Computed values

Bi2Te3 (Fddd), temperature: 600, bands: hse06 by Boltzmann transport with scattering in proportion to the density of states (r2SCAN's bands fitted to HSE06's, without spin-orbit coupling) -> Seebeck coefficient α (no doping, 600 K, 1/τ ∝ DOS) -554 μV K⁻¹
RuTe2 (Pa-3), temperature: 600 by scattering in proportion to the density of states in r2SCAN with spin-orbit coupling -> Seebeck coefficient α (no doping, 600 K, 1/τ ∝ DOS) -177 μV K⁻¹
tetragonal molybdenum disilicide by Boltzmann transport with scattering in proportion to the density of states (r2SCAN's bands fitted to HSE06's, with spin-orbit coupling) -> Seebeck coefficient α (no doping, 600 K, 1/τ ∝ DOS) 9 μV K⁻¹, n-type Seebeck coefficient S (n = 10²⁰ cm⁻³, T = 600 K, scattering rate ∝ DOS) 8 μV K⁻¹, thermoelectric power for 10²⁰ holes/cm³ at 600 K in the DOS scattering model 9 μV K⁻¹
chromium disilicide (CrSi2) (I4/mmm) by Boltzmann transport with scattering in proportion to the density of states (r2SCAN's bands fitted to HSE06's, with spin-orbit coupling) -> Seebeck coefficient α (no doping, 600 K, 1/τ ∝ DOS) -71 μV K⁻¹, n-type Seebeck coefficient S (n = 10²⁰ cm⁻³, T = 600 K, scattering rate ∝ DOS) -35 μV K⁻¹, thermoelectric power for 10²⁰ holes/cm³ at 600 K in the DOS scattering model -59 μV K⁻¹
ZrTeS (C2/m), temperature: 600, bands: hse06 by Boltzmann transport with scattering in proportion to the density of states (r2SCAN's bands fitted to HSE06's, with spin-orbit coupling) -> Seebeck coefficient α (no doping, 600 K, 1/τ ∝ DOS) 162 μV K⁻¹